Simulation summary

Task: estimate the DFT-r2SCAN result for Si at the Σ5 (310)[001] symmetric tilt grain boundary in fcc Rh (1.09 solute atoms per nm²) (remark: this method missed its lab check).
Answer: segregation energy from its most stable site in bulk Rh (negative if bound) (most stable site) -0.68 eV